formula & symmetry & case & theory & remark & top optical phonon [cm-1] \\
\hline
cubic Rh7 Ti1 & #225 & biaxially strained by +3% in the (001) plane, cell otherwise fixed & PET-MAD-S 1.6 (machine-learned potential) & without LO-TO splitting & 211 \\
NaCl-type InTe & - & +1.5% shear deformation between [001] and [110] & DFT-HSE06 & without LO-TO splitting & 80 \\